crystal  space group  case  functional  remark  result
reaction Ni(CH2CHCH2)(Cp)* → Ni(CH2CHCH)(Cp)* + H* on Ni/Si-terminated NiSi(010) (axes b < a < c)  -  -  r2SCAN+rVV10//rev-vdW-DF2  the same calculation in rev-vdW-DF2 missed its lab check  activation energy (Ea) relative to the adsorbed reactant state 0.96 eV; transition-state level on the energy profile, with the gas-phase reactant as zero -2.14 eV
hydroxylated rutile SnO₂(110) with 4.7 terminal and 4.7 bridging OH groups per nm²  -  reaction O-Ga(NMe2)2* + H2O → O-Ga(NMe2)(OH)* + HNMe2 (co-reactant's ligand exchange; following O-H* + Ga(NMe2)3 → O-Ga(NMe2)2* + HNMe2; the grafted Ga is bonded to one O and one OH of the surface), 1.29 nm² cell  rev-vdW-DF2//r2SCAN+rVV10  r2SCAN+rVV10 missed its lab check on barriers; a barrierless path may exist; a structure isn't fully relaxed; charge probably enters the slab's conduction band, so it's sensitive to the k-mesh and method; sensitive to the slab's thickness; the reference surface relaxed to a lower form; the starting surface has a lower form; the surface rearranged as it relaxed  Ea from the adsorbed state 0.37 eV
Mo at the coincidence interface of Rh(111) with TiN(001)  -  substituting on the most compressed Rh site, one solute atom per 1.00 nm², matched at 16:11 surface cells, rotated by 4.3°, TiN strained by 2.4% and -0.8%  r²SCAN  not checked against measurements; an idealized interface, with no sites tried inside the TiN  energy change on moving the solute from a substitutional site in bulk Rh to the segregation site -0.01 eV
product complex of the gas-phase ligand exchange Ti(N(CH3)2)2Cl2 + Al(CH3)3 → Ti(N(CH3)2)2(CH3)Cl + Al(CH3)2Cl  -  singlet  ωB97M-V//ωB97X-D3(BJ)  not checked against measurements  ΔH(298 K) relative to separated reactants -102.5 kJ mol⁻¹
intermediate in the aqueous cleavage of the Si-O bond of Si(OH)3-OAs(OH)2 (a cluster model of arsenic-doped oxide) by H3PO4 with H3O⁺  -  3 further explicit waters, etchant at 1 mol/L, its parts already together, associative path; at this point: adduct  B3LYP-D4/C-PCM  -  Si–O(leaving group) distance 1.638 Å
alpha-quartz GeO₂  -  Al–vacancy defect pair (Al(Ge)–V(O)), in its lowest form at each charge  HSE  the supercell may bias an open shell's anisotropy; not checked against measurements  formation energy sensitivity to equibiaxial tensile strain in the (001) plane for the defect with charge 0, ∂E_form/∂ε -21 meV/%; lowest slope of formation energy vs. tensile strain among defect orientations, uniaxial stress along [100], charge 0 -38 meV/%; strain derivative of the defect formation energy for uniaxial stress along [100] (tensile strain positive), charge state 0, maximum over defect orientations 24 meV/%
reaction H2* → 2 H* on Al-terminated Al3Ta(110) precovered with 8.6 CH3 per nm²  -  1.4 nm² cell  optB88-vdW//rev-vdW-DF2  the same calculation in rev-vdW-DF2 missed its lab check on clean surfaces' barriers; the layer has a lower arrangement that the search missed; the saddle is mainly another motion than the bond's breaking  activation energy (Ea) relative to the adsorbed reactant state 0.66 eV; transition-state level on the energy profile, with the gas-phase reactant as zero 0.58 eV
wurtzite GaN  -  Li–Be defect pair (Li(Ga)–Beᵢ), net spin 1 μB at charge +1 and 0 μB at charge 0  HSE  it has rearranged away from the named sites; the same atoms are lower as another defect; from an extrapolated curve; such barriers missed their lab check, and real ones can be far lower  non-radiative electron-capture barrier by Marcus theory, starting from charge state +1 2.31 eV; Marcus barrier for hole capture in charge state 0 0.06 eV
oxygen vacancy with an added nitrogen atom near the interface of amorphous Al₂O₃ deposited on β-Ga₂O₃(2̄01)  -  1.1 Å into the β-Ga2O3 from interface 1  HISS  one site in one model; not checked against measurements  detachment energy of nitrogen as a free atom, with the charge state staying at +1 4.25 eV; detachment energy of nitrogen as a free atom, with the charge state staying at 0 4.79 eV; binding energy (positive if bound) relative to a free N atom (Fermi level at the VBM of β-Ga2O3) 0.72 eV; binding energy (positive if bound) relative to a free N atom (Fermi level at mid-gap of β-Ga2O3) 3.90 eV; binding energy (positive if bound) relative to a free N atom (Fermi level at the CBM of β-Ga2O3) 6.41 eV
Pbcn-phase HfO₂ with Ca and W substituting 6.25% and 6.25% of the cations, respectively  -  stress-free, one quasi-random Hf28Ca2W2O64 cell  r2SCAN+rVV10  -  average Bader charge of Ca 1.59 e; average Bader charge of Hf 2.73 e; average Bader charge of W 3.17 e; average Bader charge of O -1.34 e
β-ZrF₄(100) with one ZrF₄ adunit  -  reaction Zr(CH3COO)* + 3 F* → ZrF3(CH3COO)(g) at the added Zr atom (originally bonded to 6 F), 1.54 nm² cell  rev-vdW-DF2//r2SCAN+rVV10  not checked against measurements  desorption energy (E_des) of the etch product 1.94 eV
hexagonal NbSi₂  P6₂22, no. 180  Rh diffusing by the vacancy mechanism, on Si's site, paired with a vacancy of Si  optB86b-vdW on r2SCAN geometries  not checked against measurements  binding energy of the solute–vacancy pair (positive values mean binding) 0.56 eV
monoclinic HfO₂  -  Ti–Y defect pair (Ti(Hf)–Y(Hf)), in its lowest form at each charge  r²SCAN  the pair may not be bound; its two charges lie on unlike sites or axes; one charge would lose its carrier to a band; not checked against measurements  ε(2-/3-) − Ev 4.67 eV; d(ET − EV)/dp, -2/-3 level 35 meV/GPa; pressure dependence of the (-2/-3) level depth below EC, d(EC − ET)/dP -30 meV/GPa
ZB GaAs  -  W substitutional on Ga (W(Ga)), charge 0, spin 1/2, about D2d symmetry, nucleus: Ga with 4 As at 2.45 to 2.47 Å, 4.02 Å from the atom with the most spin, mean of 8 alike  PBEsol on HSE06 geometries  the ground state is unsure  Voronoi atomic spin population ρ 0.005 electrons
M-phase (P21/c) Hf₀.₅Zr₀.₅O₂ (001) film with 6 layers of metal ions and vacuum on both sides  -  Hf and Zr in alternate planes, 2×1 cell, bare, doped with 1 Ti for Hf per 53 Å² cell, dopants in the middle layers  PBEsol on r2SCAN+rVV10 geometries  not checked against measurements; its sign can depend on which middle layer the dopants took  doping-induced change in the work function difference between faces (initially higher vacuum-level face minus initially lower) 0.05 eV
2H-MoSe₂ (space group P63/mmc) with I replacing 2.08% of the Se atoms (6.7×10²⁰ cm⁻³)  -  bulk layered crystal, periodic array of neutral dopants, at the undoped r2SCAN+rVV10 lattice, no spin-orbit coupling  r2SCAN on r2SCAN+rVV10 geometries  not checked against measurements  energy change from undoped to doped crystal for the lowest majority-spin sublevel of the conduction band minimum -0.160 eV; share of spectral weight held by the lowest level resulting from the splitting of the majority-spin CBM 41 %; energy change from undoped to doped crystal for the second-lowest majority-spin sublevel of the conduction band minimum -0.009 eV; majority-spin weight of the second-lowest level split from the CBM 53 %
hexagonal Ge₃N₄  P6₃/m, no. 176  β-Si3N4-type structure, in shear on (01-10) along [0001], other stresses relaxed  r²SCAN  this method missed its lab check  τ_ideal (true shear stress, first peak) 12.8 GPa; ideal-strength-to-shear-modulus ratio 0.178
GaH₂(CH₃) + AlH₃ → GaH₃ + AlH₂(CH₃) ligand-exchange transition state in the gas phase  -  singlet path  ωB97X-D3(BJ)  -  d(Ga–C) of the breaking bond 2.01 Å; Mayer bond order (MBO) of the Ga–C bond being broken 0.93; d(Al–H) of the breaking bond 2.43 Å; Mayer bond order (MBO) of the Al–H bond being broken 0.14; r(Ga–H) for the bond being formed 1.60 Å; Mayer bond order of the forming Ga-H bond 0.81
MgO in the rock-salt structure with Cd occupying 1 of the 16 Mg sites in the cell  -  stress-free, space group Im-3m, pseudocubic axes a ≤ b ≤ c  GGA-PBEsol  the same calculation in PBEsol on the r2SCAN+rVV10 structure missed its lab check  ε∞ along a 3.34; bb component of the electronic dielectric tensor 3.34; c-axis electronic dielectric constant 3.34
interstitial Sr in amorphous BN with sp²-hybridized bonding  -  charge +2, Fermi level at mid-gap, mean over cells' lowest sites  r²SCAN  not checked against measurements; the glass is a bond-switching model; the glass settled further in some cells  dissolution energy relative to bulk Sr -2.46 eV; solution energy relative to an isolated Sr atom -4.29 eV
a 3-atom Mn cluster on TiN(111), with a full layer of F in the places of the next N  -  lowest flat-lying form  r2SCAN+rVV10  its magnetic state differs between methods; an idealized termination  shortest Mn-Mn distance in the cluster 2.72 Å; shortest distance to a surface F atom 2.23 Å; cluster net charge from Bader analysis 0.88 e; cluster net spin magnetic moment from Hirshfeld analysis 15.5 Bohr magnetons; adhesion energy relative to the free cluster frozen in its supported geometry (positive = bound) 0.99 eV
Ru  P6₃/mmc, no. 194  ordered alloy with platinum at a site fraction x = 1/16 on the ruthenium sublattice, neutral Ru15Pt cell of symmetry P-6m2, in tension along [0001], other stresses relaxed  r²SCAN  -  volume change at 12.5% tensile strain 7.4 %; volume change at 15% tensile strain 8.8 %
thermal ALD of TiSi2 on Si/Ti-terminated C54-TiSi2(131) (axes a < b < c) from TiCpCl3, then Si2Cl6, then H2  -  doses: 10 Pa for 2 s then 100 Pa for 10 s then 100 Pa for 10 s, with 5 s purges  a mean-field microkinetic model on optB88-vdW//rev-vdW-DF2 (worse than guessing on published processes)  this model missed its lab check; the model has no sink for the precursor's carbon, so any that stays limits growth; no growth of TiSi2, with solid SiC favoured; that may be false, as this functional puts deposition too far uphill  net per-cycle Si growth at 100 °C 0.00 atoms/nm²; net per-cycle Ti growth at 100 °C 0.00 atoms/nm²; net per-cycle Si growth at 200 °C 0.00 atoms/nm²; net per-cycle Ti growth at 200 °C 0.00 atoms/nm²
Zr/1T-SnS₂ monolayer (single adatom)  -  -  transition-state theory on rev-vdW-DF2  the same calculation in r2SCAN+rVV10 missed its lab check on barriers; the prefactor is assumed, and may be tenfold off  k_hop per path along the easiest direction (T = 25 °C) 0.0029 s⁻¹; k_hop per path along the easiest direction (T = 100 °C) 4.4 s⁻¹; k_hop per path along the easiest direction (T = 250 °C) 20000 s⁻¹; k_hop per path along the easiest direction (T = 400 °C) 2.3e+06 s⁻¹